First-principles data

| compound | symmetry | method | remark | ΔE_mix vs. P213 NiSi and P213 NiGe [meV atom⁻¹] |
|---|---|---|---|---|
| rhombohedral ordered NiSi0.875Ge0.125 | R3, no. 146 | DFT-LDA | doubtful: it includes the strain energy of another functional's geometry | 8.040 |